Simulation summary

In experiments on LaSi (Pnma), the formation enthalpy is -130 kJ/mol (298 K). Calculations on FeB-type LaSi (Pnma) with r²SCAN+D3 yield a ΔHf of -0.82 eV atom⁻¹. Calculations on tetragonal AuCsI3 perovskite (I4/mmm) with HSEsol yield a ΔHf of -0.79 eV atom⁻¹.